Within PBE, monoclinic In5GaP6 (space group Pm) is found to have a mean distance from the P site to its 4 nearest neighbours of 2.547 Å.